Q: What does r2SCANh give for ordered Ga₀.₅Al₀.₅Bi (Pmm2, No. 25) (-1.5% isotropic strain within the (001) plane)?
A: The calculated band gap is 0.18 eV.

Q: What does hybrid DFT (HSE06) give for SiC₂N₄ (Pn3̄m, No. 224)?
A: The calculated band gap is 5.59 eV.